We ran PBEsol on InGaPSb (I212121) and found that its calculated widest gap in the density of states around EF is 0.256 eV and its calculated HOMO-LUMO gap is 0.256 eV.
We ran rVV10 on Mo-site Ge in ε-MoO3 (1/8 substitution) (remark: doubtful) and found that its calculated widest gap in the density of states around EF is 0.780 eV. In experiments on undoped MoO3 (Pnma), the optical gap is 3.1 eV (commercial sample, approximate, optical absorption edge).
We ran HSE06 on AlIn3AsSb3 (C2) and found that its calculated widest gap in the density of states around EF is 0.421 eV and its calculated HOMO-LUMO gap is 0.421 eV.
When Ba substituting for Nb in Ca2Nb2O7 (Fd-3m) (1 in 8) is calculated with DD-r2SCANH, the calculated widest gap in the density of states around EF is 2.217 eV, the calculated HOMO-LUMO gap is 0.974 eV, the net spin magnetisation per cell is 3 Bohr magnetons and the maximum atom-resolved spin moment is 0.658 Bohr magnetons. As measured, undoped Ca2Nb2O7 (phase not stated) has a band gap of 4.3 eV (powder).
We ran LDA on AlBN2 (R3m) and found that its calculated widest gap in the density of states around EF is 3.112 eV and its calculated HOMO-LUMO gap is 3.112 eV.
When TiNa2TeO6 (R3) is calculated with DSH, the calculated widest gap in the density of states around EF is 6.145 eV and the calculated HOMO-LUMO gap is 6.145 eV.
When O-site N (4-fold site) in FeRbS2O8 (P-3) (1/24 substitution) is calculated with HSE06 (remark: not the ground state; doubtful), the calculated widest gap in the density of states around EF is 1.694 eV.
We ran HISS on a neutral O-site vacancy (site 2 of 4) in Nb2SrKO6F (Immm) (cell size N_atoms = 44) (remark: doubtful: the moment doesn't fit the electron count, so bands are partly filled on this k-mesh) and found that its calculated widest gap in the density of states around EF is 2.613 eV, its calculated HOMO-LUMO gap is 0.000 eV, its net spin magnetisation per cell is 1.5 Bohr magnetons and its maximum atom-resolved spin moment is 0.174 Bohr magnetons.
When Ge substituting for Sb (site 3 of 3) in a sheet of ScSb3Se4Te2 (1 in 6) is calculated with PBEsol, the calculated widest gap in the density of states around EF is 0.763 eV and the calculated HOMO-LUMO gap is 0.000 eV.
When BiCsSTe (R3m) is calculated with HSE06, the calculated widest gap in the density of states around EF is 1.872 eV and the calculated HOMO-LUMO gap is 1.872 eV.
When PbSn5Te6 (C2/m) is calculated with HSE06, the calculated widest gap in the density of states around EF is 0.352 eV and the calculated HOMO-LUMO gap is 0.352 eV.
When Po-site Te in rock-salt SrPo (1/16 substitution) is calculated with HSE06, the calculated widest gap in the density of states around EF is 2.255 eV and the calculated HOMO-LUMO gap is 2.255 eV.
We ran SG4 on Sc substituting for La in BaLaAlS4 (P21/m) (1 in 4) and found that its calculated widest gap in the density of states around EF is 1.568 eV and its calculated HOMO-LUMO gap is 1.568 eV.
When Cl substituting for Se (site 2 of 3) in La3MnGaSe7 (P63) (1 in 28) is calculated with HSE06 (remark: not the ground state), the calculated widest gap in the density of states around EF is 1.706 eV, the calculated HOMO-LUMO gap is 0.481 eV, the net spin magnetisation per cell is 19 Bohr magnetons and the maximum atom-resolved spin moment is 4.532 Bohr magnetons.
When As-site Be (6-fold site) in alpha-As2Te3 (C2/m) (1/12 substitution) is calculated with HSE06, the calculated widest gap in the density of states around EF is 0.754 eV and the calculated HOMO-LUMO gap is 0.000 eV. In experiments on undoped As2Te3 (C2/m), the band gap is 1.0 eV (298 K).
When a neutral Cu-site vacancy in Cu2SrBaS2F2 (P4mm) (cell size N_atoms = 32) is calculated with OFR2, the calculated widest gap in the density of states around EF is 1.909 eV and the calculated HOMO-LUMO gap is 0.000 eV.